Calculated properties

| crystal | space group | case | theory | remark | result |
|---|---|---|---|---|---|
| Nb6Fe7 mu phase | - | - | r²SCAN | - | mass per unit volume 8.37 g/cm³; E_compound − E_competing phases -6 meV per atom; crystal binding energy relative to isolated atoms 5.51 eV/atom; N(EF) 0.80 per eV per atom |
| Cl8 K6 Mg1 | Fm-3m | - | r²SCAN | - | volume 31.7 Å^3/atom |
| C2 Ge2 Ta1 Ti3 | P3m1 | - | r²SCAN | - | mass per unit volume 7.61 g/cm³; E_compound − E_competing phases 6 meV per atom; crystal binding energy relative to isolated atoms 6.43 eV/atom; N(EF) 0.40 per eV per atom |
| popovite (Cu5O2(AsO4)2) | - | (111) facet | r²SCAN | - | surface energy γ 0.57 J m⁻² |
| Mo1 O6 Y3 | R-3 | - | r2SCAN+U | - | bulk modulus B 159 GPa |
| Ge1 Li2 Mg1 Te4 | I-4 | - | the RPA on formation and cohesion (on r2SCAN's orbitals) | - | E_f (RPA) -0.75 eV/atom; RPA cohesive energy 2.87 eV/atom |
| Fe2 Ge2 Y1 | I4/mmm | - | r²SCAN | - | mass per unit volume 6.87 g/cm³; E_compound − E_competing phases -27 meV per atom; crystal binding energy relative to isolated atoms 4.72 eV/atom; N(EF) 0.32 per eV per atom |
| B3 Fe1 Rh10 | Fm-3m | transition: Curie | r2SCAN linear response | - | linear-response magnon bandwidth W 24 meV |
| AgIn3P2Te2 | P-4m2 | (001) surface | r2SCAN+rVV10 | may be polar | surface energy γ 0.91 J m⁻² |
| O5 Sc2 Ti1 | Cmc21 | - | r²SCAN | - | ΔHf -3.66 eV/atom |
| HgCdTeS | R3m | - | r2SCAN+rVV10 | - | bulk modulus B 50 GPa |
| In2GeTe | I-42d | - | HSE06 | - | calculated smallest direct band-gap energy Eg,dir 0.41 eV; calculated E_gap with SO coupling 0.23 eV |
| Cu1 In1 Mg2 Se4 | I-42m | - | HSE06 | - | calculated bandgap 1.90 eV |
| Ag1 F6 P1 | Fm-3m | - | r2SCAN+rVV10 | - | magnetic moment per atom 0.00 μB per atom |
| Ni2In-type Rb2S | - | (0001) facet | r²SCAN | may be polar | surface energy γ 0.44 J m⁻² |
| half-Heusler PrPdBi | - | - | r²SCAN | - | ΔHf -1.06 eV/atom |